Q: What does revPBE give for the (100) surface plane of tetragonal hafnium oxide (7.2-Å-thick slab)?
A: The electron affinity χ is 1.82 eV.
Measurements on HfO2 (phase not stated) find an electron affinity of 2.5 eV.

Q: What does revPBE+D3(BJ) give for the (100) surface plane of LaSH [P4/nmm, tetragonal] (8.1-Å-thick slab)?
A: The electron affinity χ is 2.60 eV.

Q: What does DFT (PBE) give for FeW2B2 [Immm, orthorhombic]?
A: The volume per atom is 10.4 Å³/atom.

Q: What does DFT (PBEsol) give for V substituting for Nb in NbMoRu2 [P4/mmm] (1 in 8)?
A: The unit cell dimension a is 2.825 Å, the c is 7.403 Å, the average of the 12 shortest interatomic distances from the doping site is 2.727 Å and the relative variation of the volume per atom is -0.905 %.